MeSO3H adsorbed on amorphous Si2N2O with 1.7 NH2, 3.4 OH and 3.4 NH per nm², coverage 0.85 per nm², reacted: split into CH3SO3 (unbound) and H (on N), 1 O-H bond opened by HSE06-D3//r2SCAN+rVV10 (remark: not checked against measurements; one small patch, and a learned potential made the glass; the surface is metastable, as it has a lower form; other products may be lower) => adsorption energy with surface reaction, referenced to the gas-phase molecule (exothermic negative) -1.54 eV
amorphous indium gallium zinc oxide with an atomic ratio of In:Ga:Zn = 2:1:2, O atom (bonded to 2 In and 2 Zn at 1.97 to 2.18 Å), defect-free, quenched sample 4 by DFT (r2SCAN) (remark: such values missed their lab check; a learned potential made the glass) => oxygen-17 quadrupolar coupling C_Q -1.83 MHz, EFG asymmetry parameter η 0.77
wurtzite Al₀.₆₇Sc₀.₃₃N alloyed with B at 8.33% of the cation sites, (0001) film at -1% biaxial strain, one quasi-random Al28Sc16B4N48 cell, single domain by r2SCAN+rVV10 (remark: not checked against measurements) => piezoelectric coefficient e33 1.77 C m⁻², piezoelectric coefficient e31 -0.80 C m⁻², piezoelectric coefficient e15 -0.33 C m⁻², effective thin-film piezoelectric coefficient e31,f -1.86 C m⁻²
surface reaction CCCHCO_ads → CHCC_ads + CO_ads over Ru(101̄1) by optB88-vdW//rev-vdW-DF2 (remark: the same calculation in rev-vdW-DF2 missed its lab check) => activation barrier relative to the adsorbed reactant 0.54 eV
bare W(110) slab, C atom (bonded to H and 2 C, and to W of the surface; one of 2 alike) of intact adsorbed PhSH, coverage 0.88 per nm² by RPBE ΔSCF on r2SCAN+rVV10 geometries (remark: not checked against measurements; at best metastable, as a reacted form is lower) => core-level C 1s binding-energy shift (relative to C bonded to H and 2 C in gaseous PhSH, 1.39 and 1.39 Å from its heavy neighbours, after adding the adsorbate-free surface's work function) -1.60 eV
free-standing HfO₂ slab (parent phase: monoclinic P21/c, orientation: (1̄01), cation layers: 10), bare by r2SCAN+rVV10 (remark: not checked against measurements) => average cation Bader charge in cation layer 1 from the surface (averaged over both surfaces) 2.58 e, average cation Bader charge in cation layer 2 from the surface (averaged over both surfaces) 2.65 e, average cation Bader charge in cation layer 3 from the surface (averaged over both surfaces) 2.65 e, average cation Bader charge in cation layer 4 from the surface (averaged over both surfaces) 2.65 e, average cation Bader charge in cation layer 5 from the surface (averaged over both surfaces) 2.65 e
amorphous Al2O3 on amorphous InGa3Zn2O8, O atom (bonded to 3 Al at 1.77 to 1.86 Å; 3.3 Å from the defect's centre; 2.4 Å into the amorphous Al2O3 from the interface) at an O vacancy with added 2 H (charge +2; 0.9 Å into the amorphous InGa3Zn2O8 from the interface) in a stack by PBEsol ΔSCF on HSE06 geometries (remark: atoms' shifts narrowly missed their lab check; one small model of the interface; includes a wider rearrangement of the stack; includes this model's interface dipole) => O 1s binding energy shift relative to the average inside the defect-free amorphous InGa₃Zn₂O₈ 1.43 eV, initial-state (IS) core-level shift ΔEIS of O 1s, with the mean binding energy inside the defect-free amorphous InGa₃Zn₂O₈ taken as zero 0.24 eV, O 1s binding energy shift arising from final-state effects, relative to the average line inside the amorphous InGa₃Zn₂O₈ in the absence of the defect 1.19 eV
low-cristobalite SiO₂ (101) facet carrying trimethylsilyloxy groups at 2.4/nm² and OH at 2.4/nm², N atom (in C2H6N; bonded to 2 C, and to Si of the surface) of reacted Sn(NMe2)4 (split into C4H12N2Sn (with no bond to the surface), C2H6N (on Si) and C3H9N (with CH3 from the slab, with no bond to the surface)), coverage 0.61 per nm² by r2SCAN ΔSCF on r2SCAN+rVV10 geometries (remark: not checked against measurements; one of several forms of this termination; other products may be lower) => N 1s core-level shift (CLS) referenced to N with 2 C and one Sn as bonded neighbors in the isolated Sn(NMe2)4 molecule -0.59 eV, N 1s BE shift (initial-state only, vs. N bound to 2 C and Sn in TDMASn gas) -0.06 eV, final-state (screening) part of the N 1s shift (relative to N bonded to 2 C and Sn in gaseous Sn(NMe2)4) -0.53 eV